First-principles data

Task: estimate the r2SCAN result for Ta3Os3SiB2 [No. 189].
Answer: mean atomic volume 13.1 A^3/atom

Task: estimate the PBE result for RhPd2Pt5 [No. 139].
Answer: net spin moment 0.00 μ_B/atom